DFT results

compound & space group & theory & remark & bulk modulus B [GPa] \\
\hline
rhombohedral MgSnCl$_6$ & #148 & PBEsol & - & 26 \\
cubic MnPd$_7$ & #225 & HSE06 & not the ground state & 164 \\